First-principles data

Q: What does DFT-PBE give for SbAs3Ta4O16 in P2 (remark: doubtful: the cell and its end members may not have kept one structure)?
A: The excess enthalpy over a mechanical mixture of Pnna AsTaO4 and Pnna SbTaO4 is -1.148 meV atom⁻¹.

Task: estimate the DFT (r2SCAN) result for SbAsTa2O8 in Pnn2 (remark: doubtful: it includes the strain energy of another functional's geometry).
Answer: excess enthalpy over a mechanical mixture of Pnna AsTaO4 and Pnna SbTaO4 -4.075 meV atom⁻¹